Simulation summary

Task: estimate the ωB97X-D3(BJ) result for gaseous HfCp(NH2)3⁺ (doublet, cation of: triamido(cyclopentadienyl)hafnium).
Answer: maximum bond angle θ(N-Hf-N) 110 °